Computed values

Task: estimate the r2SCAN+rVV10 result for rhombohedral NiS(11$\bar{2}$0) deposited on orthorhombic PtF$_4$(010).
Answer: shortest distance across 1.93 Å